Simulation summary

HSE06 predicts that a nearest-neighbor Ge(Si)–Au(Si) pair in c-silicon (charge +1, spin 1, about Cs symmetry, nucleus: Si with 4 Si at 2.35 to 2.36 Å, 5.94 Å from the atom with the most spin, mean of 4 alike) (remark: the ground state is unsure; the isotropic part lacks core polarization) has a weakest principal silicon-29 hyperfine coupling of -6.01 MHz, a ²⁹Si hyperfine parameter A2 (principal values ordered by magnitude) of -6.26 MHz and a ²⁹Si principal hyperfine coupling constant of largest magnitude of -13.1 MHz.
HSE06 predicts that P on Si's site next to a vacancy of C in 3C-SiC (F-43m) (3C polytype, charge +2, spin 1/2, about C3v symmetry, nucleus: Si with 4 C at 1.87 to 1.91 Å, 3.03 Å from the atom with the most spin, mean of 3 alike) (remark: the isotropic part lacks core polarization) has a weakest principal silicon-29 hyperfine coupling of -15.6 MHz, a ²⁹Si hyperfine parameter A2 (principal values ordered by magnitude) of -16.0 MHz and a ²⁹Si principal hyperfine coupling constant of largest magnitude of -25.5 MHz.